Simulation summary

Calculations on germanium dangling bond with two Ge neighbors and one O neighbor, near the interface between Ge(001) and HfO₂ (0.4 Å into the Ge from interface 2, the lower (001) face of Ge against HfO2, total charge 0, reaction: Ge-H + H2O → Ge-OH + H2) with RPBE (remark: one path at one site in one model; an end point may not be fully relaxed; may include a change elsewhere in the stack; more than one step, with one saddle converged; no saddle lies above both ends; not checked against measurements) yield an energy at the top of the reaction barrier, taking the isolated uncharged passivated site plus H₂O in vacuum as zero of 0.97 eV.
Calculations on silicon dangling bond with two Si neighbors and one O neighbor, near the interface between Si(001) and HfO₂ (0.6 Å into the Si from interface 2, the lower (001) face of Si against HfO2, total charge 0, reaction: Si-H + H2O → Si-OH + H2) with HISS (remark: one path at one site in one model; more than one step, with one saddle converged; not checked against measurements) yield an energy at the top of the reaction barrier, taking the isolated uncharged passivated site plus H₂O in vacuum as zero of 1.76 eV.